B3LYP-D4/C-PCM with no outer waters predicts that the aqueous species Fe(C₉H₆NO)(H₂O)₄²⁺ (octahedral, sextet, ligand bound by 1 phenolic O and 1 ring N; ligand, in any protonation state: 8-hydroxyquinolinate) (remark: a ligand is largely a radical, so the oxidation state is only formal) has a highest harmonic vibrational frequency of 3825 cm⁻¹.
B3LYP-D4/C-PCM with no outer waters predicts that aqueous [WOF2(OH)3]²⁻ (octahedral, doublet) has a highest harmonic vibrational frequency of 3778 cm⁻¹.